crystal	symmetry	system	theory	remark	result
amorphous 2:1:1 indium-gallium-zinc oxide	-	Ga atom (bonded to 5 O; 2.43 Å from the defect) at interstitial H (charge -1; as a hydroxyl; nearest metals Ga at 2.4 Å, In at 2.5 Å, Ga at 2.7 Å, Zn at 2.7 Å and In at 2.7 Å)	HSE06 on r²SCAN geometries	such values missed their lab check; a learned potential made the glass; metals trap two of the electrons, and in HSE06 such forms are almost never as stable as charge +1; includes a lasting rearrangement of the glass	quadrupole coupling C_Q of ⁷¹Ga -16.2 MHz
gallium nitride	P6_3mc	Y substituting for Ga at an a-type threading edge dislocation (TED), Burgers vector 1/3⟨11-20⟩, line along [0001], glide plane (1-100), core structure: 5/7 ring, one defect per 10.4 Å of line	DFT-r2SCAN	-	distance from Y to its nearest atom (at the core, charge 0) 2.23 Å; Löwdin charge of Y (at the core, charge 0) 1.19 e; distance of its best site from the core's centre (charge 0) 3.6 Å; excess Voronoi volume of its best site in the clean core (charge 0) 14.3 %